At the transition-state theory on rev-vdW-DF2//r²SCAN+rVV10 level, the reaction Ru(tmm)(CO)3 → Ru(tmm)(CO)2* + CO (Ru(tmm)(CO)3 = tricarbonyl(trimethylenemethane)ruthenium) at a full inhibitor layer of phenol (bound by phenol + OH* → C6H5O* + H2O; 4.1 per nm²), less one molecule per cell, on amorphous SiO2 with 4.1 OH per nm² (1.45 nm² cell, gas at 10 Pa) (remark: not checked against measurements; from a constrained structure, not a true saddle; one patch of a glass that a learned potential made; the constraint may raise the top; the slab has a lower form; with estimated vibrations) shows a log10 of the rate constant of the reaction from the adsorbed state in s⁻¹ (250 °C) of -16.0.

At the transition-state theory on rev-vdW-DF2//r²SCAN+rVV10 level, the reaction O-H* + ZrCp(NMe2)3 → O-Zr(C5H5)(NMe2)2* + HNMe2 (ZrCp(NMe2)3 = (cyclopentadienyl)tris(dimethylamido)zirconium) at a full inhibitor layer of butanethiol (bound by BuSH + OH* → C4H9S* + H2O; 3.3 per nm²), less one molecule per cell, on a-HfO₂ (6.7 OH/nm²) (1.19 nm² cell, gas at 10 Pa) (remark: not checked against measurements; an unconfirmed saddle; one patch of a glass that a learned potential made; with estimated vibrations) shows a Arrhenius activation energy of the reaction from the adsorbed state (250 °C) of 0.41 eV, a log10 of the rate constant of the reaction from the adsorbed state in s⁻¹ (250 °C) of 6.4, a log10 of the reverse rate constant in s⁻¹ (250 °C) of 7.4 and a log10 of the reaction probability per collision (250 °C) of -4.9.

At the transition-state theory on rev-vdW-DF2//r²SCAN+rVV10 level, the reaction HfCl4 → HfCl3* + Cl* at a full inhibitor layer of CF3C2H4SH (bound by CF3C2H4SH → C3H4SF3* + ½ H2; 5.7 per nm²), less one molecule per cell, on clean ruthenium (0001) surface (1.57 nm² cell, gas at 10 Pa) (remark: not checked against measurements; from a constrained structure, not a true saddle; the inhibitors move aside, over an unknown barrier; the product can fall back, so it assumes a further step that takes 1 s; the reference layer relaxed to a lower form; the top may be a constrained point on the way into the layer; with estimated vibrations) shows a log10 of the net rate per site in s⁻¹, ignoring competing reactions (150 °C) of -11.7, a log10 of the net rate per site in s⁻¹, ignoring competing reactions (250 °C) of -10.4 and a log10 of the net rate per site in s⁻¹, ignoring competing reactions (350 °C) of -10.8.

According to r²SCAN+rVV10, tricarbonyl(trimethylenemethane)ruthenium adsorbed on a full inhibitor layer of octylphosphonic acid (bound by OctPO3H2 → PC8H18O3* + ½ H2; 5.0 per nm²), less one molecule per cell, on TiN(100) (clean surface) (1.78 nm² cell) (remark: its electronic state is in doubt) has a shortest distance from the molecule's H to an inhibitor's H of 2.08 Å, a height of the precursor's Ru above the undisturbed layer's top heavy atom of 1.9 Å and a net Bader charge of the adsorbed molecule of -0.01 e.

According to RPBE//r²SCAN+rVV10, the reaction C4H9S* + H2 → Et2S + H* at a full inhibitor layer of diethyl sulfide (bound by Et2S → C4H9S* + ½ H2; 2.7 per nm²) on bare Cu(111) (1.48 nm² cell) (remark: r2SCAN+rVV10 missed its lab check on layers' densities and losses) has a transition-state energy (relative to the separated reactants) of 0.92 eV, a largest barrier from a minimum on the path itself of 0.70 eV and a reaction energy (from the separated reactants to the adsorbed products) of -0.79 eV.